Simulation summary

[PET-OMat-S (machine-learned potential)] Hf3O8V (space group R-3m): bulk modulus B = 245 GPa
[hybrid DFT (HSE06)] BiHf2KO6 (space group R3) (remark: doubtful: two programs disagree under PBEsol): bulk modulus B = 102 GPa
[DFT-PBEsol] Au3Co (space group I4/mmm) (remark: not the ground state): bulk modulus B = 176 GPa
[DFT (LDA)] zinc telluride (space group R3m): bulk modulus B = 55 GPa; vs measured: ZnTe (zincblende, F-43m): bulk modulus 51 GPa
[DFT (r2SCAN)] CuPdV2 (space group P4/mmm): bulk modulus B = 200 GPa
[BLYP] Al2TaZn (space group P4/mmm): bulk modulus B = 112 GPa
[MACE-MPA-0 (machine-learned potential)] GdO4Y (space group Cm): bulk modulus B = 148 GPa
[DFT-PBEsol] Ca2O3Pb (space group P-3m1): bulk modulus B = 109 GPa
[DFT-PBEsol] Mg6STe5 (space group P3m1): bulk modulus B = 38 GPa
[MACE-MPA-0 (machine-learned potential)] AlInSe6Zn3 (space group R3): bulk modulus B = 42 GPa
[DFT (r2SCAN)] NiRuW2 (space group P4/mmm): bulk modulus B = 305 GPa
[DFT-PBEsol] Ag2AsS4Sc (space group P2/m): bulk modulus B = 87 GPa
[PET-OMat-S (machine-learned potential)] La3Sb5V (space group P63/mcm): bulk modulus B = 57 GPa
[PET-OMat-S (machine-learned potential)] Ba2O4V (space group I4/mmm): bulk modulus B = 89 GPa
[DFT-PBEsol] HgMg2Se2Te (space group Cm): bulk modulus B = 45 GPa
[PET-MAD-S 1.6 (machine-learned potential)] Bi5InSr2 (space group Cmmm): bulk modulus B = 42 GPa
[PET-OMat-S (machine-learned potential)] Co2Ga3Zr3 (space group P-62m): bulk modulus B = 121 GPa
[PET-OMat-S+D3(BJ) (machine-learned potential)] famatinite-type In0.75Ga0.25As: bulk modulus B = 55 GPa
[DFT (r2SCAN)] BaCa3O4 (space group Pm-3m): bulk modulus B = 99 GPa
[PET-OMat-S (machine-learned potential)] Hf2Ru2SiGe3 (space group Amm2): bulk modulus B = 153 GPa
[DFT (r2SCAN)] Zr3Bi2Sn (space group Cmcm): bulk modulus B = 88 GPa
[DFT-PBEsol] BiCl6CsMn (space group P312): bulk modulus B = 15 GPa
[rVV10] Mo2Se8TaW (space group P3m1): bulk modulus B = 50 GPa
[DFT (r2SCAN)] Fe2Co3PtNi2 (space group Pmm2): bulk modulus B = 210 GPa
[PET-OMAD-S (machine-learned potential)] ordered AlAs0.8Sb0.2 (space group I-4): bulk modulus B = 63 GPa
[MACE-MPA-0 (machine-learned potential)] Ba4Hf3O11Ti (space group P4mm): bulk modulus B = 134 GPa
[hybrid DFT (HSE06)] FeLuNO (space group P4/mmm): bulk modulus B = 173 GPa
[DFT (r2SCAN)] Li3Zn (space group Fm-3m): bulk modulus B = 24 GPa
[PET-OMAD-S (machine-learned potential)] ordered Zr1.5Ti0.5CSn (space group P3m1): bulk modulus B = 125 GPa
[PET-OMat-S (machine-learned potential)] CoCu3Pt2 (space group Pmmm): bulk modulus B = 176 GPa
[hybrid DFT (HSE06)] NbNi2 (space group I4/mmm): bulk modulus B = 221 GPa
[DFT-PBEsol] CuNi4Pt3 (space group Pmm2): bulk modulus B = 237 GPa